Computed values

compound & theory & remark & work of separation [J/m2] \\
\hline
cubic LuS(100)/α-Li3N(10-10) junction & r²SCAN+rVV10 & this method failed a lab check: work of separation & 1.26 \\